Simulation summary

- Cu solutes at the symmetric Σ11 (113)[1-10] tilt boundary in fcc Al, substituting for Al, 2.52 solute atoms per nm²: DFT (r2SCAN) shortest Cu-Al distance 2.62 Å, expansion normal to the boundary, relative to the clean one -0.04 Å